Simulation summary

Task: estimate the r2SCAN+D3(BJ) result for TiBaP2O8 (P-3m1, no. 164).
Answer: volume per atom 13.9 Å3/atom

Task: estimate the PBEsol result for Zn2SiO4 (I-42d) (at 6 GPa) (remark: without LO-TO splitting).
Answer: maximum zone-center phonon frequency (no LO-TO splitting) 938 1/cm

Q: What does HSEsol give for Ga2RuV5 (P-4m2, no. 115)?
A: The calculated band gap E_g is 0.00 eV.

Q: What does PBEsol give for Mn3V6Ti2Hf (Immm, no. 71) (-3.6% biaxial strain in the (001) plane, other dimensions held) (remark: without LO-TO splitting)?
A: The maximum zone-center phonon frequency (no LO-TO splitting) is 341 1/cm.

Task: estimate the rVV10 result for PCl3 (P63, no. 173) (at 1 GPa).
Answer: volume per atom 26.1 Å3/atom

Q: What does MS0 give for CaSr3S4 (Cmmm, no. 65)?
A: The volume per atom is 26.8 Å3/atom.

Task: estimate the r²SCAN result for InIr2Y2 (Immm, no. 71) (+1.5% biaxial strain in the (100) plane).
Answer: unit-cell parameter a 4.314 angstrom, unit cell dimension b 5.981 angstrom, lattice parameter c 8.445 angstrom, mass density 10.32 g/cm^3, mean distance to the closest neighbouring atom 2.791 angstrom and min. Ir–1NN distance 2.582 angstrom

Q: What does rVV10 give for Mo2ZrWS8 (P-6m2, no. 187)?
A: The elastic constant C33 is 55.87 GPa, the elastic constant C44 is 9.06 GPa and the ν (Hill average) is 0.288.

Task: estimate the EAM (force field) result for AgTa3 (Pm-3n, no. 223).
Answer: lowest zone-center optical phonon frequency (negative if imaginary) 77.17 1/cm

Task: estimate the r2SCAN+rVV10 result for Al2CuCo (Pmc21, no. 26).
Answer: DOS within ~0.2 eV of E_F 0.392 states/eV per atom

Q: What does SevenNet-l3i5 (machine-learned potential) give for RhNiBaGe2 (I-4m2, no. 119) (remark: doubtful: it relaxed to a cell whose proportions differ from the given one's by over 8%)?
A: The Voigt–Reuss–Hill shear modulus is 18.47 GPa, the Young's modulus (Voigt–Reuss–Hill average) is 49.06 GPa, the elastic constant C11 is 89.23 GPa, the elastic constant C12 is 29.40 GPa, the elastic constant C13 is 38.12 GPa and the elastic constant C33 is 50.93 GPa.

Q: What does r²SCAN give for chalcopyrite CdSiAs2 (-1% biaxial strain in the (100) plane)?
A: The volume per atom is 23.7 Å3/atom.

Q: What does PBEsol give for Nb3W5 (Im-3m) (on the lattice of V3W5)?
A: The DOS within ~0.2 eV of E_F is 0.417 states/eV per atom.

Task: estimate the HSE06 result for Cu2YMg (Fm-3m, no. 225).
Answer: formation energy per atom -0.20 eV/atom

Q: What does vdW-DF-cx give for HfW3Se7Te (P3m1)?
A: The DOS within ~0.4 eV of E_F is 0.183 states/eV per atom.

Q: What does PET-OMat-S (machine-learned potential) give for AlAg7 (Fm-3m, no. 225)?
A: The volume per atom is 17.5 Å3/atom.